Calculated properties

compound  system  theory  remark  Al 2p3/2 relative binding energy (substrate line set to zero) [eV]  initial-state contribution to the substrate-referenced aluminum 2p3/2 binding-energy shift [eV]  final-state component of the Al 2p3/2 CLS (referenced to the substrate line) [eV]
bare (0001) surface of α-Al₂O₃  surface Al atom (bonded to 3 O, and to O of the adsorbate; 0.3 Å above the adsorbate-free surface's top heavy atom; one of 3 alike) beside intact adsorbed Ti(OiPr)4, coverage 0.73 per nm²  r2SCAN ΔSCF on r2SCAN+rVV10 geometries  its lab check passed, but had no case like this  -0.29  -0.50  0.21